First-principles data

Task: estimate the ωB97M-V/SMD//B3LYP-D4 result for Si–H oxidation in SiH(SiH₃)₂–H (Si cluster model) by H₂O₂(aq) (c(etchant) = 1 mol dm⁻³, one-step oxidation, no extra explicit water molecules) (remark: this method missed its lab check).
Answer: E_elec(RC) rel. to isolated reactants -12.0 kJ/mol, electronic energy of the transition state relative to the separated reactants (Si-O forms, H-O forms, Si-H breaks and O-O breaks) 127.5 kJ/mol and electronic energy of the product complex relative to the isolated reactants -435.7 kJ/mol

Task: estimate the r2SCAN+rVV10//rev-vdW-DF2 result for the reaction Co(tmeda)Cl2* → Co(tmeda)Cl* + Cl* on Si-terminated CoSi2(111) precovered with 8.1 Cl per nm² (1.49 nm² cell, tmeda: tetramethylethylenediamine) (remark: the same calculation in rev-vdW-DF2 missed its lab check on clean surfaces' barriers; the barrier may be far too high, as the path may not begin at the reactant's lowest pose; the surface itself rearranges; the clean surface was searched harder than the layer; only an estimate, as no saddle converged; it binds differently on the clean surface).
Answer: transition-state energy relative to that on the clean surface, both referenced to the gas phase 3.43 eV

Q: What does DD-r2SCAN give for the Ge-Cl pair (Ge_Al–Cl_O) in alpha-Al₂O₃ (minimum-energy configuration at every charge state) (remark: not checked against measurements)?
A: The (-1/0) thermodynamic transition level above the valence band edge is 8.11 eV, the dε(0/-1)/dP, referenced to the VBM is 21 meV/GPa and the ∂(E_CBM − ε(0/-1))/∂P is 29 meV/GPa.

Task: estimate the LAK on r2SCAN geometries result for an O atom (bonded to 3 In and 1 Zn; 2.52 Å from the defect) at an O vacancy (charge +2; the missing O was bonded to 2 In and 1 Zn; nearest metals In at 2.1 Å, Zn at 2.4 Å, In at 3.0 Å, Zn at 3.0 Å and In at 3.2 Å) in amorphous In-Zn oxide (In:Zn = 2:1) (remark: such values missed their lab check; a learned potential made the glass; includes a lasting rearrangement of the glass).
Answer: ¹⁷O quadrupole coupling constant (C_Q) 3.95 MHz

Q: What does LAK on r2SCAN geometries give for an H atom (neighbours In at 1.77 Å (which has 5 O), In at 2.28 Å (6 O); nearest O at 2.25 and 2.55 Å) at an O vacancy holding two H (charge 0; as two H on metals; the missing O was bonded to 2 In and 1 Zn; nearest metals Zn at 1.9 Å, In at 2.2 Å, In at 2.4 Å, Zn at 3.2 Å and In at 3.4 Å) in a-In-Zn-O (cation ratio In:Zn = 5:1) (remark: such values missed their lab check, which had only other elements; a learned potential made the glass; the structure isn't a minimum in HSE06)?
A: The ²H C_Q is 0.048 MHz and the asymmetry parameter η of the electric field gradient tensor is 0.40.

Task: estimate the HSE06 result for the N-Y pair (Nᵢ–Y_Al) in 2H-AlN (charge +1, spin 1, about C1 symmetry, nucleus: Y with 6 N at 2.14 to 2.64 Å, part of the defect, 2.31 Å from the atom with the most spin).
Answer: Voronoi spin population of the atom 0.047 electrons, atomic s spin population ρs (PAW sphere) -0.002 electrons, local p-channel spin population (PAW-sphere projection) 0.017 electrons, d-projected spin magnetization within the atom's PAW sphere 0.046 electrons and atomic f spin population ρf (PAW sphere) 0.012 electrons

Q: What does r2SCAN+rVV10 on rescaled r2SCAN geometries give for an interstitial He atom (Heᵢ) in TiAlN₂ (space group #141) (at 1 bar He, assuming no compound formation) (remark: not checked against measurements)?
A: The log10 of the helium solubility (atoms per host atom) at 100 °C is -77.8, the log10 of the helium solubility (atoms per host atom) at 400 °C is -46.0 and the log10 of the helium solubility (atoms per host atom) at 800 °C is -31.3.

Q: What does PBEsol on HSE06 geometries give for a Co-on-Ga substitution (Co_Ga) in wurtzite GaN (charge state +1, total spin 5/2, approximate point group C3v)?
A: The net unpaired spin on all cobalt atoms combined is 2.89 electrons, the net unpaired spin on all gallium atoms combined is 0.22 electrons and the net unpaired spin on all nitrogen atoms combined is 1.89 electrons.